tetragonal Co3Ir4Ru in P4/mmm by r²SCAN => formation energy from the elements 0.05 eV/atom
hexagonal Ir3La7 in P6_3mc, neutral V_La defect (site 1 of 3), 40-atom cell, Ir-rich by HSE (remark: doubtful: it includes the strain energy of another functional's geometry) => ΔEf 1.78 eV
hexagonal In2Mg in P-62m, (10-10)-oriented surface, 14.5 Å film by r²SCAN => vacuum work function 3.80 eV
cubic Al2Sc6N in Fm-3m, neutral V_Sc defect, 36-atom cell by HSE => density of states N(E) averaged over approximately EF ± 0.4 eV 0.667 states/eV per atom
trigonal Al2Cu3CoHf2 in P3m1, neutral V_Hf defect (8-fold site), 32-atom cell by r²SCAN => density of states N(E) averaged over approximately EF ± 0.4 eV 0.508 states/eV per atom
tetragonal AuMoZr2 in P4/mmm, (110)-oriented surface, 7.2 Å film by optB88-vdW => density of states N(E) averaged over approximately EF ± 0.2 eV 1.049 states/eV per atom
tetragonal TiHf2Mg2 in I4/mmm, (110)-oriented surface, 8.5 Å film by GGA-PBEsol => calculated energy band gap 0.00 eV
tetragonal PtTl2Cl4Br2 in I4/mmm, (101)-oriented surface, 11.4 Å film by r2SCAN+SOC (remark: doubtful: it includes the strain energy of another functional's geometry) => surface energy γ 0.08 J/m2
rhombohedral Al4NiLaGe2 in R-3m by GGA-PBEsol => bulk modulus B0 90 GPa
NiAuSn4 in P4/mmm, (101) surface, 7.4 Å film by BEEF-vdW (remark: doubtful: it includes the strain energy of another functional's geometry) => surface energy γ 0.35 J/m2
TaMoN2 in P-6m2 by BEEF-vdW (remark: doubtful: it includes the strain energy of another functional's geometry) => formation energy from the elements -0.58 eV/atom
tetragonal MgCaGe in P4/nmm, P_Ge defect, 1 in 8 by TM (remark: doubtful: the moment doesn't fit the electron count, so bands are partly filled on this k-mesh) => total magnetic moment per cell 0.685 Bohr magnetons, max. atomic spin moment ms 0.023 Bohr magnetons